Calculated properties

Mg$_{5}$Zn$_{3}$O$_{8}$ in No. 160 (biaxial ε$_{∥}$ = -0.75%, (0001) plane) was studied in DFT-PBEsol, where its cell volume per atom equals 9.4 A^3/atom.